First-principles data

When a shorted capacitor of polar (Pca21) Hf0.5Zr0.5O2 (001) between IrAl(110) electrodes (8 cation planes thick, ordered alloy, CsCl-type IrAl strained to fit the film, abrupt single-domain model, polarization counted from cubic fluorite, polarized from bottom to top, with one O moved from the film's outermost layer into the electrode at the top interface, one per 79 Å², neutral cell, planes counted from the interface that the polarization points away from) is calculated with r2SCAN+rVV10 (remark: not checked against measurements; an electrode reconstructed; the defect may be spread over several sites), the defect-induced band shift relative to the Fermi level in cation plane 7 is -0.21 eV and the defect-induced band shift relative to the Fermi level in cation plane 8 is -0.07 eV.

When a wurtzite Al0.67Sc0.33N(0001) film sandwiched between Ti-terminated TiN(111) electrodes under short-circuit conditions (8 cation planes thick, ordered alloy with zigzag chains of the rarer cation, rock-salt TiN strained to fit the film, abrupt single-domain model, polarized from bottom to top, with one added H atom in the layer of cation plane 6 from the bottom, one per 55 Å², neutral cell, planes counted from the interface that the polarization points away from) is calculated with r2SCAN+rVV10 (remark: not checked against measurements; the electrode is strained by up to 5.6%), the defect-induced band shift relative to the Fermi level in cation plane 7 is -0.49 eV and the defect-induced band shift relative to the Fermi level in cation plane 8 is -0.24 eV.

We ran r2SCAN+rVV10 on the W/o-Hf0.5Zr0.5O2/W stack in short circuit ((001)-oriented Pca2_1 film, (110)-oriented metal) (8 cation planes thick, ordered alloy, bcc W strained to fit the film, abrupt single-domain model, polarization counted from cubic fluorite, polarized from bottom to top, with one added O atom between cation planes 1 and 2 from the bottom, one per 79 Å², neutral cell, planes counted from the interface that the polarization points away from) (remark: not checked against measurements) and found that its defect-induced band shift relative to the Fermi level in cation plane 7 is 0.19 eV and its defect-induced band shift relative to the Fermi level in cation plane 8 is -0.01 eV.

When the short-circuited TiN(111)/Pca2_1-Hf0.5Zr0.5O2(001)/TiN(111) heterostructure with each electrode terminated by its Ti plane (8 cation planes thick, ordered alloy, rock-salt TiN strained to fit the film, abrupt single-domain model, polarization counted from cubic fluorite, polarized from bottom to top, with one added O atom between cation planes 1 and 2 from the bottom, one per 79 Å², neutral cell, planes counted from the interface that the polarization points away from) is calculated with r2SCAN+rVV10 (remark: not checked against measurements; the film became distorted at an interface), the defect-induced band shift relative to the Fermi level in cation plane 7 is 0.08 eV and the defect-induced band shift relative to the Fermi level in cation plane 8 is 0.02 eV.

When an IrAl(110)/FE-ZrO2(001) (Pca2_1)/IrAl(110) junction at zero bias (short circuit) (8 cation planes thick, CsCl-type IrAl strained to fit the film, abrupt single-domain model, polarization counted from cubic fluorite, polarized from bottom to top, with one O moved from the film's outermost layer into the electrode at the bottom interface, one per 80 Å², neutral cell, planes counted from the interface that the polarization points away from) is calculated with r2SCAN+rVV10 (remark: not checked against measurements; an electrode reconstructed), the defect-induced band shift relative to the Fermi level in cation plane 7 is -0.04 eV and the defect-induced band shift relative to the Fermi level in cation plane 8 is -0.01 eV.

When a wurtzite AlN(0001) film sandwiched between O-terminated IrO2(101) electrodes under short-circuit conditions (8 cation planes thick, rutile IrO2 strained to fit the film, single domain, polarized from bottom to top, with one N vacancy in the outermost layer at the top interface, one per 50 Å², neutral cell, planes counted from the interface that the polarization points away from) is calculated with r2SCAN+rVV10 (remark: not checked against measurements; an electrode reconstructed), the defect-induced band shift relative to the Fermi level in cation plane 7 is 0.05 eV and the defect-induced band shift relative to the Fermi level in cation plane 8 is -0.09 eV.